Calculated properties

Task: estimate the r²SCAN result for Al2Ni3Ru2Si3 (No. 38) (remark: doubtful: the cell and its end members may not have kept one structure).
Answer: ΔH_mix relative to Ru2Ni3Al5 (Cmmm) and Ru2Ni3Si5 (Cmmm) -69.94 meV/atom